Calculated properties

splitting of surface-bound Ta(NH2)Br3 into surface-bound TaBr3 and NH2 on the nitrogen-terminated (10-11) face of the epsilon phase of TaN / r2SCAN+rVV10//rev-vdW-DF2 (remark: the same calculation in rev-vdW-DF2 missed its lab check; an earlier saddle may be higher; further bonds break past the saddle) / reaction barrier measured from the adsorbed reactant: 0.73 eV
LaIr3 (R-3m), r2SCAN structure / r2SCAN + Boltzmann transport with a constant mean free path (remark: not checked against measurements) / orbital magnetoresistance with the field perpendicular to the current (three-axis average, field × mean free path = 100 T nm): 3.9 % / orbital magnetoresistance with the field perpendicular to the current (three-axis average, field × mean free path = 1000 T nm): 82 % / longitudinal orbital magnetoresistance Δρ/ρ at Bℓ = 100 T nm, averaged over three axes: 1.9 % / longitudinal orbital magnetoresistance Δρ/ρ at Bℓ = 1000 T nm, averaged over three axes: 31 %
gas-phase reaction Ta(NtBu)(OtBu)3 → Ta(NtBu)(OtBu)2 + OtBu / PBE0-D3(BJ) / d(Ta-O) to the leaving ligand in the reactant: 1.893 Å / total Mayer-Wiberg bond order to the leaving ligand: 0.94 / k_rel (relaxed force constant) of the bond undergoing dissociation: 395 N/m / net charge on the dissociating ligand in the undissociated reactant from Bader analysis: -0.61 e / unrelaxed electronic dissociation energy: 506 kJ/mol
reaction of H3O⁺(aq) with the SiO2 model cluster Si(OH)3-OSiF3 that hydrolyzes the Si–O bond, 3 further explicit waters, etchant at 1 mol/L, associative path / ωB97M-V/SMD//B3LYP-D4 (remark: this method missed its lab check; the change with temperature is unreliable; probably too high, as the hydronium must stay beside the bond) / maximum Gibbs energy rise from the reactants or any minimum to a later transition state at 80 °C: 90.5 kJ/mol / log10(k_Eyring/s⁻¹) per bond at 80 °C with 1 mol/L etchant: -0.5 / maximum Gibbs energy rise from the reactants or any minimum to a later transition state at 160 °C: 105.6 kJ/mol / log10(k_Eyring/s⁻¹) per bond at 160 °C with 1 mol/L etchant: 0.2
hydroxylated m-ZrO2(-111) with 4.5 bridging OH/nm², inhibitor layer of butylphosphonic acid (bound by BuPO3H2 + OH* → PC4H10O3* + H2O), 1.33 nm² cell / HSE06-D3(BJ)//r2SCAN+rVV10 (remark: r2SCAN+rVV10 missed its lab check on layers' densities and losses) / reaction energy per added molecule from 0 to 0.8 per nm²: -2.11 eV / reaction energy per added molecule from 0.8 to 1.5 per nm²: -2.55 eV / reaction energy per added molecule from 1.5 to 2.3 per nm²: -2.80 eV / reaction energy per added molecule from 2.3 to 3 per nm²: -1.47 eV / reaction energy per added molecule from 3 to 3.8 per nm²: -1.39 eV / reaction energy per added molecule from 3.8 to 4.5 per nm²: -1.59 eV
dissociation of adsorbed SiI3OCH3 into SiI2OCH3* and I* on Si-terminated TaSi2(10-12) / harmonic transition-state theory on rev-vdW-DF2 (remark: this method missed its lab check on barriers) / log10 of the forward rate coefficient in s⁻¹ at 200 °C: 10.5 / log10 of the forward rate coefficient in s⁻¹ at 300 °C: 10.9 / log10 of the forward rate coefficient in s⁻¹ at 400 °C: 11.2 / log10 of the reactive sticking probability at 300 °C: -1.6
W(110), with half a layer of O in threefold hollows (2×1), recoil ejection of O from the surface, kick along the outward normal to the O atom, which has 3 O-W bonds to the surface and is outermost, 1.13 nm² cell at 0 K / PBEsol on r2SCAN geometries (remark: the same calculation in r2SCAN missed its lab check on differences between elements' cohesive energies) / rigid dissociation energy for loss of neutral O (no atoms relaxed): 7.95 eV
monoclinic HfO2, native oxygen interstitial, charge +1, spin 1/2, about C1 symmetry, nucleus: Hf with 7 O at 2.05 to 2.26 Å, 3.22 Å from the atom with the most spin / DD-PBE0 on HSE06 geometries (remark: the isotropic part lacks core polarization) / ¹⁷⁷Hf Fermi contact hyperfine interaction: -5.61 MHz / ¹⁷⁷Hf dipolar HFC A_dip (A∥ = A_iso + 2A_dip): 0.40 MHz
amorphous In-Ga-Zn oxide (In:Ga:Zn = 1:1:2), O atom (bonded to 1 In, 1 Ga and 1 Zn; 2.91 Å from the defect) at interstitial H (charge -1; as a hydroxyl; nearest metals Zn at 2.6 Å, Zn at 2.6 Å, Ga at 2.6 Å, Ga at 2.6 Å and In at 2.9 Å) / LAK on r2SCAN geometries (remark: such values missed their lab check; a learned potential made the glass; metals trap two of the electrons, and in HSE06 such forms are almost never as stable as charge +1; includes a lasting rearrangement of the glass) / ¹⁷O QCC (C_Q): 4.23 MHz
wurtzite AlN with Lu on 8.33% of the cation sites, (0001) film at -3% biaxial strain, one quasi-random Al44Lu4N48 cell / LDA (remark: not checked against measurements) / static k value perpendicular to the c-axis at fixed strain: 8.19 / clamped static relative permittivity along the c axis: 9.59
low-density non-crystalline InGaZnO4 (mass density 5.24 g/cm³), Zn atom (bonded to 4 O; 3.63 Å from the defect) at an O vacancy (charge +2; the missing O was bonded to 2 Ga and 1 Zn; nearest metals Zn at 2.8 Å, Ga at 3.0 Å, Ga at 3.1 Å, Ga at 3.1 Å and Zn at 3.1 Å) / r2SCAN (remark: such values missed their lab check; a learned potential made the glass; includes a lasting rearrangement of the glass) / ⁶⁷Zn quadrupole coupling C_Q (eQV_zz/h): 24.1 MHz / asymmetry η_Q of the quadrupole coupling tensor: 0.56
solution-phase step [Zn(NH3)5]²⁺ + NH3 → [Zn(NH3)6]²⁺ (solvent: water) / ωB97M-V/C-PCM//B3LYP-D4 with no outer waters (remark: the same calculation in ωB97M-V/SMD missed its lab check) / decadic logarithm of the complexation constant at 25 °C: -1.2